First-principles data

Nb5W4 (space group I4/mmm) by DFT (r2SCAN) => density 13.08 g/cm³, energy above competing phases 22 meV/atom, cohesive energy 7.14 eV/atom, states at Fermi level 0.73 per eV per atom
Sc4O3 (space group I4/mmm), nonmagnetic calculation by DFT (r2SCAN) => density 4.23 g/cm³, cohesive energy 6.19 eV/atom, states at Fermi level 0.636 per eV per atom